{"compound": "barium arsenide Ba3As4", "space_group": "Fdd2", "method": "r²SCAN+rVV10 with the gap of HSE06, with independent particles", "film's extinction coefficient k at 365 nm": 1.40, "film's refractive index n at 365 nm": 2.93}
{"compound": "scandium sulfide Sc5S7", "space_group": "C2/m", "method": "r²SCAN, with independent particles", "film's extinction coefficient k at 365 nm": 1.25, "film's refractive index n at 365 nm": 3.51}
{"compound": "Y-Pt-Ga compound YPt4Ga6", "space_group": "P-6m2", "method": "r²SCAN, with independent particles", "film's extinction coefficient k at 365 nm": 2.36, "film's refractive index n at 365 nm": 2.14}
{"compound": "AuBe5-type HfNi5", "method": "r²SCAN+rVV10, with independent particles", "film's extinction coefficient k at 365 nm": 2.54, "film's refractive index n at 365 nm": 2.45}
{"compound": "InTi4N3", "space_group": "P63/mmc", "method": "r²SCAN, with independent particles", "film's extinction coefficient k at 365 nm": 1.93, "film's refractive index n at 365 nm": 1.81}
{"compound": "Y4N3", "space_group": "R-3m", "method": "r²SCAN+rVV10, with independent particles", "film's extinction coefficient k at 365 nm": 0.71, "film's refractive index n at 365 nm": 2.39}
{"compound": "manganese cobalt boride Mn2CoB2", "space_group": "Cmmm", "method": "r²SCAN, with independent particles", "film's extinction coefficient k at 365 nm": 2.81, "film's refractive index n at 365 nm": 2.62}
{"compound": "Ag", "space_group": "Fm-3m", "method": "r²SCAN, with independent particles", "film's extinction coefficient k at 365 nm": 0.93, "film's refractive index n at 365 nm": 1.25}
{"compound": "yttrium copper silicide YCuSi", "space_group": "P6_3/mmc", "method": "r²SCAN, with independent particles", "film's extinction coefficient k at 365 nm": 1.65, "film's refractive index n at 365 nm": 2.70}
{"compound": "Y7Rh3", "space_group": "P63mc", "method": "r²SCAN, with independent particles", "film's extinction coefficient k at 365 nm": 2.78, "film's refractive index n at 365 nm": 2.11}
{"compound": "Ti-Cr-Bi compound Ti4CrBi2", "space_group": "I4/mcm", "method": "r²SCAN, with independent particles", "film's extinction coefficient k at 365 nm": 3.06, "film's refractive index n at 365 nm": 3.11}
{"compound": "yttrium tungsten oxide Y2W2O7", "space_group": "C2/m", "method": "r²SCAN+U with the gap of HSE06, with independent particles", "film's extinction coefficient k at 365 nm": 0.08, "film's refractive index n at 365 nm": 2.37}
{"compound": "CaRhP", "space_group": "Pnma", "method": "r²SCAN+rVV10, with independent particles", "film's extinction coefficient k at 365 nm": 1.79, "film's refractive index n at 365 nm": 2.51}
{"compound": "RbTbSe2", "space_group": "R-3m", "method": "r²SCAN with the gap of HSE06, with independent particles", "film's extinction coefficient k at 365 nm": 0.10, "film's refractive index n at 365 nm": 2.99}
{"compound": "Nd-Ga compound Nd2Ga7", "space_group": "Fm-3m", "method": "r²SCAN, with independent particles", "film's extinction coefficient k at 365 nm": 3.59, "film's refractive index n at 365 nm": 1.87}
{"compound": "lithium manganese titanium oxide Li3Mn3Ti2O10", "space_group": "P-1", "method": "r²SCAN+U with the gap of HSE06, with independent particles", "film's extinction coefficient k at 365 nm": 0.00, "film's refractive index n at 365 nm": 2.27}